We ran WC on a (10-11) film of Ni2AuIn4 (about 7 Å thick (on the ordered crystal's own axes), with Ag for the outermost In) and found that its work function is 4.09 eV.
We ran GAM on the (10-10) surface of Ca2Ag (P-62m) (7.1 Å film) and found that its work function is 2.71 eV.
When Co2AgAl4 (11-20) (R3m, rhombohedral) (4.2 Å thick film) is calculated with DFT-r2SCAN, the work function is 4.32 eV.
We ran vdW-DF-cx on LaIrRhSb2 (100) (P4/nmm, tetragonal) (9.1 Å thick film) and found that its work function is 3.93 eV.
When LaFe2Si (11-20) (R3m, rhombohedral) (5.9 Å thick film) is calculated with DFT-PBEsol, the work function is 3.65 eV.
We ran DFT-PBEsol on CaCo2BP (100) (I4mm, tetragonal) (5.4 Å thick film) and found that its work function is 4.10 eV.
When CaIrNiP2 (100) (I-4m2, tetragonal) (3.9 Å thick film) is calculated with optB88-vdW, the work function is 3.83 eV.
When the (100) surface of YCo2AlC (Cmcm) (3.8 Å film) is calculated with DFT-PBEsol, the work function is 3.93 eV.